Calculated properties

Within r²SCAN, a neutral V vacancy in SrBi6V4O20 (P-1) (site 2i at 0.05 0.28 0.76, V-rich) is found to have an energy of formation with atoms fixed at their unrelaxed positions of 16.87 eV and a net magnetic moment change Δμ of 1 μ_B.

Within HSE, the (101) surface of Zn2GeSiP4 (I-4) (ending in P over Zn, from the bulk band edges) is found to have an ionisation energy of 6.0 eV.

Within r2SCAN with HSE06 band edges, nickel substituting for niobium (Ni_Nb) in monoclinic NbInO4 (C2/m) is found to have an emission FWHM at 300 K for electron capture in charge state -1 of 0.66 eV.

A random substitutional alloy of SrZr0.375Sn0.625O3 (Pnma) was studied in r²SCAN, where its average Zr–O bond length equals 2.09 angstrom and its average Sn–O bond length equals 2.07 angstrom.